Simulation summary

r²SCAN+U run on monoclinic TaMoO₅ (C2/m, monoclinic) finished: volume per atom = 14 Å^3/atom
DFT-r2SCAN run on (1 1 1) orthorhombic ZrAl₂Ge surface (Pmma, orthorhombic) finished: surface energy σ = 1.2 J/m2
DFT-r2SCAN run on hexagonal Co₂Ni₃Te (P6₃/m, hexagonal) finished: maximum local moment m_max = 2.07 Bohr magnetons, magnetization = 0.76 T, abs((N_↑ − N_↓)/(N_↑ + N_↓)) at E_F = 55 %, energy change from FM to the most stable non-FM ordering = 63 meV per magnetic atom
r²SCAN+rVV10 run on (1 0 -1) triclinic ZrGe₈Si₃Se₂₄ surface (P1, triclinic) finished: surface energy σ = 0.5 J/m2
r²SCAN+rVV10 run on rhombohedral NaTi₅O₄ (R3m, rhombohedral) finished: ρ = 4.77 g/cm³, ΔE vs. competing phases = 50 meV per atom, cohesion energy = 5.99 eV/atom, total density of states (TDOS) at E_F = 0.25 per eV per atom
DFT-r2SCAN run on orthorhombic TiNiB₃ (Cmcm, orthorhombic) finished: enthalpy of formation = -0.7 eV/atom
r²SCAN+rVV10 run on tetragonal BaAgZnAlTe₄ (I-4, tetragonal) finished: ρ = 5.60 g/cm³, cohesion energy = 3.41 eV/atom
DFT-HSE06 run on orthorhombic Cu₈SiS₆ finished: magnetization M = 0.0 μB per atom